Calculated properties

1. PtPd<sub>4</sub>Au<sub>4</sub> [I4/mmm, No. 139]: PBEsol average volume per atom 16 Å³/atom